ZnV2O4 (space group R3m), neutral O vacancy (site 2 of 4), 28-atom cell, from the pure elements by GAM (remark: doubtful: it includes the strain energy of another functional's geometry) -> ΔE_f 4.92 eV
LiCuAg2Cl4 (space group I-42m) by r²SCAN -> formation enthalpy -0.94 eV atom⁻¹
Ta2MoCo9 (0001) surface (space group P-3m1), film 12.4 angstroms in thickness by r²SCAN -> mean density of states in a window of roughly ±0.2 eV centred on E_F 1.017 states/eV per atom
Ir2NiCu2Al3 (space group Cmm2), neutral copper-site vacancy (V_Cu), vs. pure elements, 32 atoms/cell by GGA-PBEsol -> ΔE_f 1.13 eV
Sc2SbSe (space group P-6m2), substitutional arsenic on the antimony site (As_Sb), sublattice concentration 1/12 by GGA-PBEsol -> energy of substitution -0.80 eV
MgAg12Sn3 (space group P4/mmm), neutral silver-site vacancy (V_Ag) (site 4 of 5), 32 atoms per supercell by r²SCAN -> mean density of states in a window of roughly ±0.4 eV centred on E_F 0.317 states/eV per atom
Ca2H3Br (space group P-3m1), (10-10) surface, 10.0 Å film by HSE -> calculated minimum vertical band gap 2.659 eV
Zr4InGeN2 (11-20) surface (space group P-6m2), film 8.1 angstroms in thickness by HISS (remark: doubtful: it includes the strain energy of another functional's geometry) -> surface energy 1.76 J/m2